{"compound": "clean rhodium (111) surface", "system": "ordered monolayer of the alkyne C12H5F17 (R-C≡CH → RCC* + ½ H2, R = 1H,1H,2H,2H-perfluorodecyl), 3.22 molecules/nm², 2 per cell", "method": "BEEF-vdW on rev-vdW-DF2 geometries", "remark": "this kind of calculation missed its lab check; such changes were mostly too negative", "change in work function on coating [eV]": 0.22}